Within r²SCAN, Ta$_{2}$CoRu$_{5}$ in I4/mmm is found to have a density of 13.63 g/cm³, a mean distance to the nearest neighbour of 2.711 Å, a lattice constant a of 5.427 Å, a lattice constant c of 7.662 Å, a mean distance from Co to its 12 nearest neighbours of 2.712 Å and a mean distance from Ru to its 12 nearest neighbours of 2.712 Å.
Within r²SCAN, ZrFeRhGa in F$\bar{4}$3m (+0.75% biaxial strain in the (001) plane) is found to have a density of 9.039 g/cm³, a mean distance to the nearest neighbour of 2.672 Å, a shortest distance from Zr to its first shell of neighbours of 2.672 Å, a longest distance from Zr to its first shell of neighbours of 2.672 Å and a strain normal to the (001) plane of -0.594 %.
Mo$_{2}$CuNi in Pmm2 was studied in r²SCAN, where its density equals 9.856 g/cm³, its mean distance to the nearest neighbour equals 2.587 Å, its lattice constant a equals 2.610 Å, its lattice constant b equals 4.308 Å, its lattice constant c equals 4.708 Å and its mean distance from the Cu site to its 12 nearest neighbours equals 2.650 Å.
ordered Mg$_{0.25}$Zn$_{0.75}$S$_{0.5}$Se$_{0.5}$ in C2 was studied in r²SCAN, where its density equals 4.194 g/cm³, its mean distance to the nearest neighbour equals 2.384 Å, its lattice constant a equals 12.47 Å, its lattice constant b equals 5.597 Å, its lattice constant c equals 5.602 Å and its β of the conventional cell equals 116.4 °.
Within GGA-PBEsol, iron rhodium in Pmma (remark: not the ground state) is found to have a density of 10.87 g/cm³, a mean distance to the nearest neighbour of 2.531 Å, a lattice constant a of 4.136 Å, a lattice constant b of 2.628 Å, a lattice constant c of 4.461 Å and a mean distance from the Fe site to its 12 nearest neighbours of 2.573 Å.
Within r²SCAN, MgCd2ZnSe4 in Pmm2 is found to have a density of 4.924 g/cm³, a mean distance to the nearest neighbour of 2.537 Å, a lattice constant a of 4.211 Å, a lattice constant b of 8.445 Å, a lattice constant c of 5.978 Å and a mean distance from the Se site to its 4 nearest neighbours of 2.586 Å.
Within r²SCAN, ScZrNi$_{4}$Ga$_{2}$ in P$\bar{6}$m2 is found to have a density of 7.403 g/cm³, a mean distance to the nearest neighbour of 2.490 Å, a lattice constant a of 4.052 Å, a lattice constant c of 8.053 Å and a mean distance from the Sc site to its 8 nearest neighbours of 2.707 Å.
Within r²SCAN, AlZr in P$\bar{3}$m1 is found to have a density of 4.819 g/cm³, a mean distance to the nearest neighbour of 2.876 Å, a lattice constant a of 3.174 Å, a lattice constant c of 9.340 Å and a mean distance from the Al site to its 12 nearest neighbours of 3.025 Å. Measurements on AlZr (Cmcm) find a density of 5.02 g/cm³ (X-ray density, Guinier X-ray diffraction).
Within r²SCAN, NiZnGaAl in F$\bar{4}$3m is found to have a density of 6.909 g/cm³, a mean distance to the nearest neighbour of 2.583 Å, a lattice constant a of 5.965 Å and a mean distance from the Zn site to its 8 nearest neighbours of 2.583 Å.
Within r²SCAN, In$_{3}$PSb$_{2}$ in P3m1 is found to have a density of 5.362 g/cm³, a mean distance to the nearest neighbour of 2.696 Å, a lattice constant a of 4.484 Å, a lattice constant c of 11.01 Å and a mean distance from the In site to its 4 nearest neighbours of 2.751 Å.
Within GGA-PBEsol, CaIrCuZn in R3m is found to have a density of 7.849 g/cm³, a mean distance to the nearest neighbour of 2.554 Å, a lattice constant a of 4.275 Å, a lattice constant c of 14.49 Å and a mean distance from the Ca site to its 14 nearest neighbours of 3.253 Å.
Within r²SCAN, In2GaAlP4 in R3m is found to have a density of 4.062 g/cm³, a mean distance to the nearest neighbour of 2.411 Å, a lattice constant a of 4.017 Å, a lattice constant c of 39.50 Å and a mean distance from the P site to its 4 nearest neighbours of 2.465 Å.
Within rVV10, Hf$_{2}$SnSTe$_{3}$Se$_{2}$ in P1 is found to have a density of 6.395 g/cm³, a mean distance to the nearest neighbour of 2.676 Å, a lattice constant a of 6.631 Å, a lattice constant b of 6.719 Å, a lattice constant c of 6.966 Å and a mean distance from Se to its 3 nearest neighbours of 2.802 Å.
FrCsBaSrF$_{6}$ in F$\bar{4}$3m was studied in r²SCAN, where its density equals 4.852 g/cm³, its mean distance to the nearest neighbour equals 2.617 Å, its lattice constant a equals 9.835 Å, its mean distance from Fr to its 12 nearest neighbours equals 3.478 Å and its mean distance from Cs to its 12 nearest neighbours equals 3.478 Å.
NiTiAl$_{2}$ in P3m1 was studied in r²SCAN, where its density equals 4.601 g/cm³, its mean distance to the nearest neighbour equals 2.580 Å, its lattice constant a equals 2.794 Å, its lattice constant c equals 8.567 Å and its mean distance from the Ti site to its 12 nearest neighbours equals 2.759 Å.
Within r²SCAN, YPd$_{2}$Zn in Fm$\bar{3}$m is found to have a density of 8.607 g/cm³, a mean distance to the nearest neighbour of 2.844 Å, a lattice constant a of 6.568 Å and a mean distance from the Zn site to its 8 nearest neighbours of 2.844 Å.
Within GGA-PBEsol, ordered Pd$_{2}$Ag$_{2}$Al$_{0.5}$Ga$_{0.5}$ in Cmmm is found to have a density of 10.45 g/cm³, a mean distance to the nearest neighbour of 2.681 Å, a lattice constant a of 4.080 Å, a lattice constant b of 18.27 Å, a lattice constant c of 4.068 Å and a mean distance from Al to its 12 nearest neighbours of 2.674 Å.
PtRhCuAl in P4$_{2}$/mmc was studied in GGA-PBEsol, where its density equals 12.25 g/cm³, its mean distance to the nearest neighbour equals 2.577 Å, its lattice constant a equals 4.202 Å, its lattice constant c equals 5.967 Å and its mean distance from the Rh site to its 12 nearest neighbours equals 2.708 Å.
BaPt2B2C in I4/mmm was studied in r²SCAN, where its density equals 10.91 g/cm³, its mean distance to the nearest neighbour equals 1.987 Å, its lattice constant a equals 4.032 Å, its lattice constant c equals 10.51 Å and its mean distance from the Ba site to its 4 nearest neighbours equals 2.851 Å.
Ta7NbPt4 in I4mm was studied in r²SCAN, where its density equals 17.27 g/cm³, its mean distance to the nearest neighbour equals 2.735 Å, its lattice constant a equals 4.747 Å, its lattice constant c equals 18.27 Å, its mean distance from Nb to its 14 nearest neighbours equals 3.041 Å and its mean distance from Ta to its 14 nearest neighbours equals 3.020 Å.
Within r²SCAN, Sc$_{3}$TiCu$_{4}$ in P4/mmm is found to have a density of 5.576 g/cm³, a mean distance to the nearest neighbour of 2.741 Å, a lattice constant a of 3.194 Å, a lattice constant c of 12.75 Å and a mean distance from the Cu site to its first shell of neighbours of 2.934 Å.
Within r2SCAN+rVV10, SrGe2Br5Cl in Cm is found to have a density of 3.958 g/cm³, a mean distance to the nearest neighbour of 2.797 Å, a lattice constant a of 17.06 Å, a lattice constant b of 4.150 Å, a lattice constant c of 7.996 Å and a β of the conventional cell of 98.20 °.
Within r²SCAN, InB$_{3}$As$_{4}$ in P$\bar{4}$m2 is found to have a density of 5.537 g/cm³, a mean distance to the nearest neighbour of 2.170 Å, a lattice constant a of 3.550 Å, a lattice constant c of 10.64 Å and a mean distance from the As site to its first shell of neighbours of 2.121 Å.
Hf3Ru2Pt in P4/mmm was studied in r²SCAN, where its density equals 14.91 g/cm³, its mean distance to the nearest neighbour equals 2.809 Å, its lattice constant a equals 3.217 Å, its lattice constant c equals 10.04 Å and its mean distance from the Pt site to its 8 nearest neighbours equals 2.873 Å.
Within r²SCAN, Hf$_{3}$Si$_{5}$C$_{8}$ in P3m1 is found to have a density of 6.464 g/cm³, a mean distance to the nearest neighbour of 1.934 Å, a lattice constant a of 3.255 Å, a lattice constant c of 21.62 Å and a mean distance from the Hf site to its 4 nearest neighbours of 2.112 Å.
Within GGA-PBEsol, ordered BaMnSn$_{0.75}$Ge$_{0.25}$ in I4mm (remark: not the ground state) is found to have a density of 5.950 g/cm³, a mean distance to the nearest neighbour of 2.883 Å, a lattice constant a of 6.628 Å, a lattice constant c of 15.22 Å and a mean distance from the Ba site to its first shell of neighbours of 3.648 Å.
ordered HgSi$_{0.5}$Ge$_{0.5}$Se in Pc was studied in GGA-PBEsol, where its density equals 7.885 g/cm³, its mean distance to the nearest neighbour equals 2.626 Å, its lattice constant a equals 6.533 Å, its lattice constant b equals 7.093 Å, its lattice constant c equals 6.508 Å and its β of the conventional cell equals 112.9 °.
Within r²SCAN, ZnCd$_{2}$S$_{3}$ in Cmc2$_{1}$ is found to have a density of 4.596 g/cm³, a mean distance to the nearest neighbour of 2.405 Å, a lattice constant a of 12.13 Å, a lattice constant b of 7.008 Å, a lattice constant c of 6.569 Å and a mean distance from Zn to its 4 nearest neighbours of 2.340 Å.
Within r²SCAN, Co$_{3}$In$_{2}$Ge$_{2}$ in Immm is found to have a density of 8.757 g/cm³, a mean distance to the nearest neighbour of 2.434 Å, a lattice constant a of 3.867 Å, a lattice constant b of 4.469 Å, a lattice constant c of 12.11 Å and a mean distance from the In site to its 12 nearest neighbours of 2.807 Å.
Ti$_{2}$W in Cmcm was studied in r²SCAN, where its density equals 9.397 g/cm³, its mean distance to the nearest neighbour equals 2.609 Å, its lattice constant a equals 7.836 Å, its lattice constant b equals 5.347 Å, its lattice constant c equals 4.716 Å and its mean distance from the W site to its 12 nearest neighbours equals 2.879 Å.
In$_{2}$GeBr$_{2}$I$_{2}$ in C2/m was studied in GGA-PBEsol, where its density equals 5.135 g/cm³, its mean distance to the nearest neighbour equals 2.977 Å, its lattice constant a equals 15.40 Å, its lattice constant b equals 4.173 Å, its lattice constant c equals 7.844 Å and its β of the conventional cell equals 113.3 °.
Within r²SCAN, LaZr$_{2}$Ga$_{2}$ in I4/mmm is found to have a density of 6.442 g/cm³, a mean distance to the nearest neighbour of 2.829 Å, a lattice constant a of 4.348 Å, a lattice constant c of 12.56 Å and a mean distance from the Zr site to its 8 nearest neighbours of 2.971 Å.